Simulation summary

r2SCAN+rVV10 gives a regular Si-N bond near the nitrided SiO$_{2}$/4H-SiC interface on the polar faces (1.6 Å into the amorphous SiO2 from interface 1, the Si face, (0001), of 4H-SiC against nitrided SiO2, total charge 0, reaction: Si-N + HF → Si-F + H-N) (remark: one path at one site in one model; may include a change elsewhere in the stack; not checked against measurements) an E$_{a}$,fwd of 1.20 eV, an activation energy of the reverse reaction of 1.30 eV and a total-energy change from initial to final state of -0.09 eV.
LDA gives perovskite GdScO3 ((110) film at 0% biaxial strain, space group P-1, pseudocubic axes a ≤ b) (remark: the same calculation in PBEsol on the r2SCAN+rVV10 structure missed its lab check) a high-frequency dielectric constant along a of 4.68, an electronic dielectric constant ε$_{∞}$ along b of 4.96 and an optical permittivity ε$_{∞}$ along c of 4.96.